{"formula": "orthorhombic CoSi2Bi", "sg": "Pmmn", "xc": "r2SCAN+rVV10", "calculated band gap [eV]": 0.00}
{"formula": "monoclinic Y2Mn4C5", "sg": "C2/m", "xc": "r²SCAN", "bulk modulus [GPa]": 140}
{"formula": "trigonal LiMgSc5V2N8", "sg": "P31m", "case": "nonmagnetic calculation", "xc": "r²SCAN", "calculated minimum direct band gap [eV]": 0.19}
{"formula": "hexagonal La5In3", "sg": "P63/mcm", "xc": "r²SCAN", "density [g/cm^3]": 6.22, "energy relative to competing phases [meV atom⁻¹]": 64, "cohesive energy per atom [eV per atom]": 3.84, "DOS(E_F) [per eV per atom]": 1.14}
{"formula": "orthorhombic ZnGa2TiO6", "sg": "Pna21", "xc": "r²SCAN", "average volume per atom [Å³/atom]": 10.4}
{"formula": "tetragonal Ti2RuCu2", "sg": "I4/mmm", "xc": "LDA", "net magnetization [μB per atom]": 0.00}
{"formula": "hexagonal CsKTe", "sg": "P63", "xc": "SCAN", "density [g/cm^3]": 3.65}
{"formula": "Hf3MoAs6", "sg": "P21/m", "case": "no spin", "xc": "r2SCAN+rVV10", "density [g/cm^3]": 9.71, "cohesive energy per atom [eV per atom]": 5.16, "DOS(E_F) [per eV per atom]": 0.291}
{"formula": "orthorhombic CrMn2Co3B3", "sg": "Pmma", "xc": "r²SCAN", "density [g/cm^3]": 7.41, "energy relative to competing phases [meV atom⁻¹]": 25, "cohesive energy per atom [eV per atom]": 5.06, "DOS(E_F) [per eV per atom]": 0.46}
{"formula": "ScTi4Mn2", "sg": "I4/mmm", "xc": "r²SCAN", "average volume per atom [Å³/atom]": 17.5}
{"formula": "trigonal Ca4Be2As2S3", "sg": "P-3m1", "xc": "r2SCAN+rVV10", "density [g/cm^3]": 3.15, "energy relative to competing phases [meV atom⁻¹]": 7, "cohesive energy per atom [eV per atom]": 4.61}
{"formula": "Y2Mg3P4", "sg": "P-6m2", "xc": "r2SCAN+rVV10", "average volume per atom [Å³/atom]": 21.0}
{"formula": "tetragonal Mn2IrPt", "sg": "P4/mmm", "xc": "r²SCAN", "enthalpy of formation [eV per atom]": -0.57}
{"formula": "SnMo2Se5", "sg": "P-1", "xc": "r2SCAN+rVV10", "density [g/cm^3]": 6.48, "energy relative to competing phases [meV atom⁻¹]": 17, "cohesive energy per atom [eV per atom]": 4.29}
{"formula": "rhombohedral Ti9PbSi2C6", "sg": "R3m", "xc": "r²SCAN", "density [g/cm^3]": 5.62, "cohesive energy per atom [eV per atom]": 6.43, "DOS(E_F) [per eV per atom]": 0.332}
{"formula": "orthorhombic CaNb6Ga", "sg": "Pmma", "xc": "r²SCAN", "net magnetization [μB per atom]": 0.00}
{"formula": "monoclinic Ge3As2Se3", "sg": "C2", "xc": "r2SCAN+rVV10", "density [g/cm^3]": 5.04, "energy relative to competing phases [meV atom⁻¹]": 39, "cohesive energy per atom [eV per atom]": 3.48}
{"formula": "orthorhombic MgB12H10", "sg": "Imma", "xc": "r²SCAN", "enthalpy of formation [eV per atom]": -0.27}
{"formula": "orthorhombic ScGaHfO5", "sg": "Pnma", "xc": "PET-MAD, harmonic, on a structure that the potential relaxed and DFT didn't", "lowest zone-center optical phonon frequency (MLIP, imaginary shown as negative) [cm^-1]": 52, "maximum phonon frequency at Γ from a machine-learned interatomic potential (no NAC) [cm^-1]": 755, "lowest cell-doubling zone-boundary phonon frequency (MLIP, imaginary modes shown as negative) [cm^-1]": 30, "largest imaginary phonon frequency from a machine-learning potential (given as negative, 0 if none) [cm^-1]": 0, "MLIP maximum phonon frequency [cm^-1]": 774, "MLIP-predicted mean phonon wavenumber [cm^-1]": 380}
{"formula": "Heusler Pd2MnAl", "sg": "Fm-3m", "xc": "r²SCAN", "spin-spiral energy gain over the lowest collinear state [meV per magnetic atom]": 0.0, "turn angle per unit length of the magnetic spiral [° per nm]": 0, "spin-spiral turn angle between the closest neighbors that turn, measured from collinear alignment [°]": 0.00}
{"formula": "PtIrBr7", "sg": "Fddd", "xc": "r2SCAN+rVV10", "density [g/cm^3]": 6.47, "energy relative to competing phases [meV atom⁻¹]": 2, "cohesive energy per atom [eV per atom]": 3.02}
{"formula": "tetragonal ordered CuGa0.5Al0.5S2", "sg": "I-4", "xc": "the RPA on formation and cohesion (on r2SCAN's orbitals)", "RPA energy of formation ΔE_f [eV per atom]": -0.89, "RPA cohesive energy [eV per atom]": 3.81}
{"formula": "monoclinic RhVS4", "sg": "P21/c", "xc": "r2SCAN+rVV10", "average volume per atom [Å³/atom]": 16.8}
{"formula": "cubic TiVZn6", "sg": "Fm-3m", "xc": "r²SCAN", "calculated band gap [eV]": 0.00}